Q: What does r2SCAN+rVV10 give for wurtzite Al0.67Sc0.33N alloyed with Mg and Si at 8.33% and 8.33% of the cation sites, respectively (fully relaxed Al24Sc16Si4Mg4N48 supercell, one special quasi-random structure) (remark: this method missed its lab check)?
A: The εxx^∞ (x ⊥ c) is 4.99 and the optical dielectric constant along the c-axis is 5.24.